DFT results

At the r2SCAN+rVV10 level, polar Pca2₁ Hf0.5Zr0.5O2 containing Yb on 12.5% of cation sites together with compensating O-site vacancies on 3.12% of O sites (mechanically free, single Hf14Zr14Yb4O62 SQS, monodomain, long axis as 1, polarization as 3, sign of P taken from the fluorite reference) (remark: not checked against measurements; functionals disagree widely) shows a 33 component of the piezoelectric strain tensor d of -1.2 pm/V and a clamped-film piezoelectric coefficient d33,f along c of -1.57 pm/V.
At the scalar-relativistic CCSD(T) level, a free pair of neutral potassium and bismuth atoms (ΔE = E_pair − ΣE_atom, lowest electronic state identified) (remark: not checked against measurements) shows a two-body interaction energy at 0.4 Å separation of 4241.2 eV, a two-body interaction energy at 0.45 Å separation of 3017.1 eV, a two-body interaction energy at 0.5 Å separation of 2211.4 eV, a two-body interaction energy at 0.6 Å separation of 1270.4 eV, a two-body interaction energy at 0.7 Å separation of 754.7 eV and a two-body interaction energy at 0.8 Å separation of 466.6 eV.
According to optB88-vdW//rev-vdW-DF2, CO/RuSi(110), CsCl-type, Ru/Si-terminated surface (slab cell with a surface area of 0.97 nm²) (remark: not checked against measurements) has an adsorption energy per adsorbate averaged over the adlayer, 12.3 per square nanometre, negative if bound of -1.01 eV.
At the r2SCAN+rVV10 level, a vacuum-separated HfO2 (112) slab containing 8 cation planes and constructed from the tetragonal structure (space group P42/nmc) (H2O adsorbed on both surfaces at 4 per 36 Å² each, indexed to lattice parameters 3.6, 3.6 and 5.2 Å) (remark: not checked against measurements) shows a ΔE_bulk of the parent phase relative to the m-phase (P21/c) of 127.8 meV per cation.
At the r2SCAN-D4//ωB97X-D3(BJ) level, gaseous BMe(NEtMe) (name: (ethylmethylamido)(methyl)boron) (remark: not checked against measurements) shows a vertical IE of 7.02 eV and an adiabatic ionisation potential (AIP) of 5.64 eV.
At the ωB97X-D3(BJ) level, gaseous IrHF⁻ (triplet, anion of: fluorohydridoiridium) shows an Ir–H separation of 1.645 Å, an Ir–F separation of 2.005 Å and a F–Ir–H interatomic angle of 180 deg.
At the r2SCAN with semicore states level, an O atom (bonded to 1 In, 1 Ga and 2 Zn at 1.87 to 2.45 Å) in amorphous In-Ga-Zn oxide (In:Ga:Zn = 2:1:3) (defect-free, quenched sample 2) (remark: such values missed their lab check; a learned potential made the glass; the sign means little, as η is near 1) shows a ¹⁷O C_Q of -4.41 MHz.
At the r2SCAN with semicore states level, an O atom (bonded to 1 Ga and 2 Zn at 1.79 to 1.97 Å) (the higher in coupling of 2 such) in amorphous multicomponent oxide with In, Ga and Zn cations in a mole ratio of 1:3:6 (sample 2, generated by quenching, no defect introduced) (remark: such values missed their lab check; a learned potential made the glass) shows a ¹⁷O C_Q of 4.69 MHz.
According to r2SCAN+rVV10, one Al atom on free-standing nanoporous graphene with a F-terminated one-ring pore (6 C atoms removed, 6 rim atoms each bonded to one F) (where the atom settles on the sheet) has a Bader charge of Al of 0.95 e, a Hirshfeld magnetic moment of Al of 0.09 μ_B, a total magnetic moment of 1 μ_B and a shortest Al–C distance d_min of 2.19 Å.
According to scalar-relativistic MP2, a free pair of neutral helium and palladium atoms (lowest-energy state found, zero impact parameter, as a function of c.m. collision energy) (remark: not checked against measurements) has a distance of closest approach at 1000 eV of 0.2724 Å and a distance of closest approach at 3000 eV of 0.1534 Å.
At the transition-state theory on HSE06-D3(BJ)//r2SCAN+rVV10 level, the reaction O-H* + RuCp2 → O-Ru(C5H5)* + CpH (RuCp2 = bis(cyclopentadienyl)ruthenium) at a full inhibitor layer of bis(dimethylamino)dimethylsilane (bound by SiMe2(NMe2)2 + H* → SiC4H12N* + C2H7N; 0.7 per nm²) on methyl-terminated amorphous SiO2 with residual OH (2.8 Si-CH3 and 1.4 OH per nm²), a model of SiOCH (at a gas pressure of 10 Pa, in a 1.45 nm² simulation cell) (remark: not checked against measurements; one patch of a glass that a learned potential made; the slab may have a lower form; with estimated vibrations) shows a log10(r_net / s⁻¹) per site at 150 °C, competing reactions neglected of -26.2, a log10(r_net / s⁻¹) per site at 250 °C, competing reactions neglected of -20.3 and a log10(r_net / s⁻¹) per site at 350 °C, competing reactions neglected of -16.6.
At the rev-vdW-DF2 level, dissociation of adsorbed Ti(CH3)Cl2 into adsorbed Ti(CH3)Cl and an adsorbed Cl atom on Al-terminated γ-TiAl(110) (remark: this method puts whole depositions too far uphill) shows a reaction energy with each species adsorbed separately of 0.36 eV.
At the transition-state theory on rev-vdW-DF2//r2SCAN+rVV10 level, the reaction O-H* + HfCl4 → O-HfCl3* + HCl at a full inhibitor layer of bis(dimethylamino)dimethylsilane (bound by SiMe2(NMe2)2 + H* → SiC4H12N* + C2H7N; 3.1 per nm²) on a-Ta2O5 with an OH site density of 4.7 sites/nm² (at a gas pressure of 10 Pa, in a 1.27 nm² simulation cell) (remark: not checked against measurements; an unconfirmed saddle; one patch of a glass that a learned potential made; the separated products may be too high; the slab has a lower form; with estimated vibrations) shows a log10(r_net / s⁻¹) per site at 150 °C, competing reactions neglected of -15.3, a log10(r_net / s⁻¹) per site at 250 °C, competing reactions neglected of -12.8 and a log10(r_net / s⁻¹) per site at 350 °C, competing reactions neglected of -11.0.
According to optB88-vdW//rev-vdW-DF2, the surface reaction cyclo[CH(SiCl)CHCHCHCH](ads) → cyclo[CH(Si)CHCHCHCH](ads) + Cl(ads) on tetragonal MoSi2(112) (Si termination) (remark: the same calculation in rev-vdW-DF2 missed its lab check; the surface itself rearranges) has an activation barrier relative to the adsorbed reactant of 0.56 eV.
According to ωB97M-V//ωB97X-D3(BJ), the gas-phase dissociative ionization e⁻ + iPr-fmd → (CH3)2CHNCH + NiPr⁺ (rearranged) + 2 e⁻ (parent molecule: the neutral radical of the N,N'-diisopropylformamidinato ligand) (remark: not checked against measurements) has an E_th (thermochemical, 0 K) of 10.04 eV.
At the optB88-vdW//rev-vdW-DF2 level, atomic Cl on Mo(321) (remark: the same calculation in rev-vdW-DF2 missed its lab check) shows a ΔE_ads (negative for stable adsorption) of -4.68 eV and a formation energy referenced to gas-phase HCl and H2 of -2.47 eV.